Computed values

interstitial O near the interface of amorphous ZrO2 on amorphous Al2O3, 2.6 Å into the amorphous Al2O3 from interface 2, bonded to 2 Al + 1 O at charge +2, bonded to 3 Al at charge -2 by HISS (remark: one site in one model; the defect moves or rebonds away from this site; not converged with the cell's size; its depth differs with its charge; the same calculation in HSE06 missed its lab check) -> transition level above valence band of amorphous ZrO2 (0/-2) 2.46 eV